## a-InGaZnO₄ (low density, 4.75 g/cc), O atom (bonded to 1 In and 2 Zn at 1.88 to 2.01 Å), pristine, quenched model 2
LAK on r2SCAN geometries results
remark: such values missed their lab check; a learned potential made the glass
¹⁷O NMR quadrupolar coupling parameter C_Q: 4.60 MHz